## amorphous SiO$_{2}$ surface bearing 4.1 OH groups per nm², bis(ethylcyclopentadienyl)ruthenium adsorbed on a full inhibitor layer of 2,2,6,6-tetramethyl-3,5-heptanedione (enol) (bound by Hthd + OH* → C11H19O2* + H2O; 1.4 per nm²), less one molecule per cell,, simulation cell cross-section 1.45 nm²
ωB97M-V//r2SCAN+rVV10 results
remark: not checked against measurements; one patch of a glass that a learned potential made; the slab has a lower form
molecular ΔE$_{ads}$ (negative for binding): -1.11 eV